DFT results

Within r²SCAN, Al2 Mg1 O5 Zn1 in P3m1 is found to have a net magnetization of 0.0 μ_B/atom.
Within r²SCAN, the (210) surface of Co2FeGa in Fm-3m is found to have an electron work function of 4.3 eV.
Within r²SCAN, Ge4 Pd1 Te8 Ti8 in R-3m is found to have a bulk elastic modulus of 61 GPa.
Hf4 Te9 in P-3m1 was studied in r²SCAN+rVV10 (remark: the magnetic order is undecided), where its net magnetization equals 0.0 μ_B/atom.
Within r²SCAN, Ag3SiO4 in P4/nmm is found to have a formation energy from the elements of -1.2 eV/atom.
Bi3 K1 O5 in Pc was studied in PBEsol, where its calculated density equals 7.50 g/cc and its E_compound − E_competing phases equals 54 meV per atom.
Within r²SCAN, for its lowest face, Li2 N4 Ti3 in R-3m is found to have a γ_s of 0.27 J/m^2 and a work function Φ of 2.61 eV.
Within PBEsol, Ca2 Ni1 Ru2 in R-3m is found to have a bulk elastic modulus of 48 GPa.
Ni2 O8 Si2 Ti1 in Pc was studied in r²SCAN+U, where its bulk elastic modulus equals 128 GPa.
Within r²SCAN, As3 Ge1 Rh6 in P-6m2 is found to have a volume per atom of 16 Å³/atom.
Within r²SCAN+rVV10, Ga1 Li1 Te2 in P41212 is found to have a formation energy from the elements of -0.7 eV/atom.
Within r²SCAN, Ca1 In2 Pb4 in P-1 is found to have a formation energy from the elements of -0.2 eV/atom.
Ga4 N16 Sb3 Ta1 Zn8 in P-4 was studied in r²SCAN, where its calculated density equals 6.57 g/cc and its E_coh equals 3.87 eV/atom.
Ga2 Se4 Sr1 in Fddd was studied in r²SCAN, where its shear modulus μ equals 21 GPa and its E-modulus equals 54 GPa.
The (0001) surface of Ni5 O15 Sb4 in P-3 (slab: large) was studied in the study of adsorption in HSE06 (starting from r²SCAN's structures), where its energy of adsorption of OH from the Heyd–Scuseria–Ernzerhof (HSE06) functional equals 1.44 eV.
Cs4 O12 Zr5 in P-3m1 was studied in r²SCAN+rVV10, where its ⟨γ⟩_Wulff equals 0.54 J/m^2, its percentage area of the main crystallographic form in the equilibrium habit equals 46 %, its flatness of the crystal's equilibrium form equals 2.01, its elongation of the Wulff shape equals 1, its particle sphericity from the Wulff construction equals 0.80 and its formation energy E_f of 5 nm NPs equals -3.062 eV/atom.
As2 Mg1 Zr1 in P63mc (compare: mixture) was studied in PBEsol against the same mixture relaxed again, where its E(compound) − E(competing-phase mixture) in PBEsol equals 41 meV per atom.
Within r²SCAN, harmonic, Al1 B3 C3 in P6322 is found to have a lowest Γ-point optical phonon frequency (r2SCAN, negative if imaginary) of 110 1/cm, a highest q = 0 phonon frequency from the analytic part of the r2SCAN dynamical matrix of 1223 1/cm, a r2SCAN minimum phonon frequency ω_min over cell-doubling modes (< 0 if imaginary) of 81 1/cm, a max. imag. phonon freq. (r2SCAN, listed as negative, 0 if none) of 0 1/cm, a maximum phonon frequency (r2SCAN) of 1326 1/cm and a centre of gravity of the r²SCAN vibrational density of states of 695 1/cm.
Na2NiO3 in Fddd was studied in r²SCAN+U, where its calculated density equals 4.29 g/cc and its E_compound − E_competing phases equals 30 meV per atom.
Within RPBE, the (100) surface of Al18 Ge1 Mg1 Mo9 Zn7 in P1 is found to have a RPBE adsorption energy of H of -0.55 eV, a RPBE adsorption energy of N of -1.08 eV and a ΔE_H* − ΔE_N* (RPBE) of 0.53 eV.
Ag1 Ba1 Se3 Y1 in Cmcm was studied in r²SCAN, where its shear modulus μ equals 24 GPa and its E-modulus equals 63 GPa.
LiMgBeAl2PTe4 in P21 was studied in r²SCAN, where its volume per atom equals 27 Å³/atom.
Within RPBE, the (110) surface of Ge1 Pt3 in C2/m (slab: large) is found to have a RPBE adsorption energy of O of 1.65 eV, a RPBE-calculated adsorption energy E_ads for OH of 0.50 eV and an E_ads(O) − E_ads(OH) (RPBE) of 1.15 eV.
Within HSE06, Cs2 Na1 Se4 Ta1 in Fddd is found to have a calculated band gap of 3.1 eV.
Within r²SCAN, Ba6 Cu6 La3 O25 Ta3 in Pmm2 is found to have a net magnetization of 0.0 μ_B/atom.
Cu11Hg6BeAlSn5Te24 in P1 was studied in HSE06, where its calculated band gap equals 0.4 eV.
Hf4TiPo2 in I4/mmm was studied in r²SCAN+D4, where its calculated density equals 11.21 g/cc and its DOS at E_F equals 0.464 per eV per atom.
Within r²SCAN, Fe2 Ge1 Si1 Zr2 in Pmma is found to have an average energy of a set of vacancies of 2.42 eV.
Within r²SCAN, As4 Hf3 Si2 in Pmmn is found to have a net magnetization of 0.0 μ_B/atom.
Al2 Be1 O6 Si1 in C2 was studied in r²SCAN+rVV10, where its net magnetization equals 0.0 μ_B/atom.
Os3 Pd1 Pt1 Ru5 in R3m was studied in r²SCAN, where its bulk elastic modulus equals 330 GPa.
Within r²SCAN+rVV10, Ge3AsTe4 in Imm2 is found to have a formation energy from the elements of 0.0 eV/atom.